DFT results

compound; space group; system; theory; remark; distance between the Ni-Al neighbours that the load stretches most (at 12.5% tensile strain) [Å]; distance between the Ni-Al neighbours that the load stretches most (at 15% tensile strain) [Å]; distance between the Ni-Al neighbours that the load stretches most (at 17.5% tensile strain) [Å]; distance between the Ni-Al neighbours that the load stretches most (at 20% tensile strain) [Å]; distance between the Ni-Al neighbours that the load stretches most (at 22.5% tensile strain) [Å]; distance between the Ni-Al neighbours that the load stretches most (at 25% tensile strain) [Å]
NiAl; Pm-3m, no. 221; under a constant hydrostatic tension of 2 GPa, in tension along [111], other stresses relaxed, stress and strain counted from the hydrostatic state; r2SCAN meta-GGA; past the first instability in r2SCAN; 2.798; 2.860; 2.922; 2.984; 3.046; 3.108